{"formula": "amorphous Ga-Zn oxide (Ga:Zn = 2:1)", "case": "O atom (neighbours Ga at 1.84 Å (which has 5 O), Ga at 1.85 Å (4 O), Ga at 1.86 Å (4 O)), defect-free, quenched sample 3, 1 eV broadening, energy scale calibrated to ZnO's measured peak", "xc": "r2SCAN with half a core hole", "remark": "not checked against measurements; a learned potential made the glass", "peak cross-section of the O K-edge absorption (1st of 3 peaks) [Mb]": 1.34, "peak cross-section of the O K-edge absorption (2nd of 3 peaks) [Mb]": 1.48, "peak cross-section of the O K-edge absorption (3rd of 3 peaks) [Mb]": 0.43}